First-principles data

the reaction CH3CH(CH2)NC(CH3)NC(CH3)CH3* → CH3C(CH3)NC(CH3)NCH(CH2)CH2* + H* on Al-terminated NiAl(100) was studied in rev-vdW-DF2, where its transition-state C–H bond length for the bond being broken equals 1.45 angstrom, its modulus of the imaginary harmonic frequency of the transition structure on a rigid slab equals 1318 cm^-1, its Q_ads^TS (Bader, net) equals -3.08 e and its change in forward activation energy on including zero-point energy equals -0.19 eV.

Within HSE06 on r2SCAN+rVV10 geometries, a vertical stack of monolayer PtSe₂ (top) and polar monolayer CuBiP₂S₆ (bottom) ((√3×√3)R30° on (1×1), polar layer strained to fit, with PtSe₂ on its Cu-bearing face and its dipole pointing toward that face) (remark: not checked against measurements) is found to have an E_v(PtSe₂) − E_v(polar layer) of 0.547 eV, a vacuum-aligned VBM of PtSe₂ (vacuum taken below the polar layer) of -6.416 eV and a conduction band minimum of PtSe₂ relative to the vacuum level below the polar layer of -4.474 eV.

Within PBE0-D3(BJ)//ωB97X-D3(BJ), the gas-phase dissociative electron attachment e⁻ + As(NH2)(NHtBu)2 → As(NHtBu)2 + NH2⁻ (remark: not checked against measurements) is found to have a 0 K thermochemical threshold energy of 2.31 eV.

The etch step (*Si)2(*SiF)SiF + F(g) → (*Si)(*SiF)SiF2 + *Si• (F• breaking the Si-Si back bond; biaxially strained by -2%) on Si(100)(2×1)-F, one F atop each dimer atom (simulation cell with a 1.14 nm² cross-section parallel to the surface) was studied in HSE06-D3(BJ)//r2SCAN+rVV10 (remark: not checked against measurements; its electronic state is in doubt), where its ΔE_rxn (separated reactants → product) equals -3.36 eV and its best-site reaction energy, ΔE_r, with the separated reactants as the zero of energy equals -3.47 eV.